{"formula": "In₂AsSb", "sg": "Pmc2₁, no. 26", "case": "(110) facet, 11.6 Å film", "xc": "TM", "remark": "doubtful: it includes the strain energy of another functional's geometry", "surface energy [J/m²]": 0.44}
{"formula": "ZnBa₂", "sg": "I4/mcm, no. 140", "case": "(101) facet, 13.7 Å film", "xc": "optPBE-vdW", "remark": "doubtful: it includes the strain energy of another functional's geometry", "surface energy [J/m²]": 0.43}
{"formula": "ZnIrLa", "sg": "Pnma, no. 62", "case": "(100) facet, 10.6 Å film", "xc": "HSE03", "remark": "doubtful: it includes the strain energy of another functional's geometry", "surface energy [J/m²]": 1.48}
{"formula": "gallium(I) tetrachloroaluminate (GaAlCl₄)", "sg": "P2₁/c, no. 14", "case": "(001) facet, 9.4 Å film", "xc": "r²SCAN", "surface energy [J/m²]": 0.05}
{"formula": "NiPt₂CoFe₄", "sg": "P4mm, no. 99", "case": "(110) facet, 5.7 Å film", "xc": "HSE", "remark": "doubtful: it includes the strain energy of another functional's geometry", "surface energy [J/m²]": 2.11}
{"formula": "Ag2In", "sg": "Pnma", "case": "(010) surface, 8.4 Å film", "xc": "MACE-MPA-0 (machine-learned potential)", "surface energy [J/m²]": 0.69}
{"formula": "TaNaN₂", "sg": "I4̄2d, no. 122", "case": "(110) facet, 7.5 Å film", "xc": "HSE", "surface energy [J/m²]": 1.95}
{"formula": "HgMgS₂", "sg": "Cm, no. 8", "case": "(010) facet, 9.4 Å film", "xc": "HISS", "remark": "doubtful: it includes the strain energy of another functional's geometry", "surface energy [J/m²]": 0.44}
{"formula": "Bi₂CaO₄", "sg": "Fdd2, no. 43", "case": "(110) facet, 8.2 Å film", "xc": "r²SCAN", "remark": "doubtful: it includes the strain energy of another functional's geometry", "surface energy [J/m²]": 0.25}
{"formula": "HgZn2S2Se", "sg": "R3m", "case": "(11-20) surface, 7.9 Å film", "xc": "MACE-MPA-0 (machine-learned potential)", "surface energy [J/m²]": 0.15}
{"formula": "AuInSb₂", "sg": "P3m1, no. 156", "case": "(112̄0) facet, 6.4 Å film", "xc": "r²SCAN", "surface energy [J/m²]": 0.25}
{"formula": "Pt₂IrLa₃", "sg": "C2/m, no. 12", "case": "(100) facet, 13.7 Å film", "xc": "GGA-PBEsol", "surface energy [J/m²]": 1.10}